Calculated properties

* PH3 on Al/Rh-terminated RhAl(110): rev-vdW-DF2 (remark: this method missed its lab check on binding energies) ΔG_ads (harmonic approximation, 200 °C, 10 Pa) -0.42 eV, ΔG_ads (harmonic approximation, 300 °C, 10 Pa) -0.19 eV, ΔG_ads (harmonic approximation, 400 °C, 10 Pa) 0.03 eV
* step in which adsorbed AlH(CH3)2 and adsorbed TiI4 react to give adsorbed AlH(CH3)2I and adsorbed TiI3 on Al-terminated Al3Ti(110): harmonic transition-state theory on RPBE//rev-vdW-DF2 log10 of the forward rate constant in site⁻¹ s⁻¹ at 200 °C and unit coverages 9.6, log10 of the forward rate constant in site⁻¹ s⁻¹ at 300 °C and unit coverages 10.2, log10 of the forward rate constant in site⁻¹ s⁻¹ at 400 °C and unit coverages 10.6